DFT results

LDA run on ordered In0.4Ga0.2Al0.4As [C2/m, no. 12] (remark: doubtful: it includes the strain energy of another functional's geometry) finished: energy of mixing from In3Al2As5 and Ga3Al2As5 in the C2/m structure = 7.184 meV/atom